First-principles data

r²SCAN gives CdCu<sub>2</sub>Ge<sub>3</sub>S<sub>8</sub> (P-4) a density of 3.99 g cm⁻³, an energy relative to the most stable decomposition products of 33 meV/atom and an E<sub>coh</sub> of 3.57 eV per atom.

r²SCAN gives GaLuSrSiO<sub>6</sub> (P2<sub>1</sub>/c) a density of 5.73 g cm⁻³, an energy relative to the most stable decomposition products of 12 meV/atom and an E<sub>coh</sub> of 6.20 eV per atom.

r2SCAN+rVV10 predicts that Cs3Nb9Sb7 (Pmm2) has a density of 6.06 g cm⁻³, an energy relative to the most stable decomposition products of 280 meV/atom, an E<sub>coh</sub> of 4.54 eV per atom and an electronic DOS g(E<sub>F</sub>) of 0.56 per eV per atom.

r²SCAN predicts that Sc<sub>3</sub>Sb<sub>3</sub>N<sub>2</sub> (P-3m1) has a density of 5.89 g cm⁻³, an E<sub>coh</sub> of 4.86 eV per atom and an electronic DOS g(E<sub>F</sub>) of 0.222 per eV per atom.

r²SCAN gives Y<sub>4</sub>GaN<sub>3</sub> (yttrium gallium nitride) (P6<sub>3</sub>/mmc) a density of 5.64 g cm⁻³, an energy relative to the most stable decomposition products of 83 meV/atom, an E<sub>coh</sub> of 5.79 eV per atom and an electronic DOS g(E<sub>F</sub>) of 0.22 per eV per atom.

r²SCAN gives RbYO<sub>2</sub> (rubidium yttrium oxide) (P6<sub>3</sub>/mmc) a density of 5.03 g cm⁻³ and an E<sub>coh</sub> of 5.59 eV per atom.

r²SCAN gives VSr<sub>2</sub>O<sub>3</sub>N (P2<sub>1</sub>/c) a density of 4.49 g cm⁻³ and an E<sub>coh</sub> of 5.74 eV per atom.

r2SCAN+rVV10 predicts that La<sub>4</sub>Sb<sub>2</sub>O (I4/mmm) has a density of 6.72 g cm⁻³, an energy relative to the most stable decomposition products of 78 meV/atom, an E<sub>coh</sub> of 5.37 eV per atom and an electronic DOS g(E<sub>F</sub>) of 0.74 per eV per atom.

r2SCAN+rVV10 gives HfP<sub>2</sub>O<sub>7</sub> (P2<sub>1</sub>/c) a density of 3.96 g cm⁻³ and an E<sub>coh</sub> of 6.26 eV per atom. Experiment gives HfP2O7 (Pa-3) a density of 4.278 g/cm³ (X-ray).

r²SCAN gives Cr4AlB5 (Cmcm) a density of 5.53 g cm⁻³, an energy relative to the most stable decomposition products of 30 meV/atom, an E<sub>coh</sub> of 5.21 eV per atom and an electronic DOS g(E<sub>F</sub>) of 0.41 per eV per atom.

r²SCAN gives Re<sub>7</sub>Os intermetallic (Fm-3m) a density of 21.17 g cm⁻³, an energy relative to the most stable decomposition products of 87 meV/atom, an E<sub>coh</sub> of 7.42 eV per atom and an electronic DOS g(E<sub>F</sub>) of 0.80 per eV per atom.

r2SCAN+rVV10 predicts that AuRhS<sub>2</sub> (gold rhodium sulfide) (R3m) has a density of 8.52 g cm⁻³, an energy relative to the most stable decomposition products of 190 meV/atom and an E<sub>coh</sub> of 4.24 eV per atom.

r²SCAN gives AlInCu<sub>2</sub>Se<sub>3</sub>S (P1) a density of 5.04 g cm⁻³, an energy relative to the most stable decomposition products of 25 meV/atom and an E<sub>coh</sub> of 3.73 eV per atom.

r2SCAN+rVV10 predicts that Ba2BiInS5 (Pnma) has a density of 4.99 g cm⁻³, an energy relative to the most stable decomposition products of 50 meV/atom and an E<sub>coh</sub> of 4.23 eV per atom. In experiments on Ba2BiInS5 (Cmc21), the density is 5.118 g/cm³ (single crystal, 293 K, X-ray density, single-crystal X-ray diffraction).

r2SCAN+rVV10 predicts that SrCa5Ge2Se4S4 (Cm) has a density of 3.65 g cm⁻³, an energy relative to the most stable decomposition products of 59 meV/atom and an E<sub>coh</sub> of 4.61 eV per atom.

r²SCAN gives Ga<sub>3</sub>AlO<sub>6</sub> (gallium aluminum oxide) (Pna2<sub>1</sub>) a density of 5.61 g cm⁻³, an energy relative to the most stable decomposition products of 15 meV/atom and an E<sub>coh</sub> of 5.29 eV per atom.